DFT results

orthorhombic Rb2LiNbSe4 [Fddd] / r²SCAN+rVV10 / computed Eg: 2.08 eV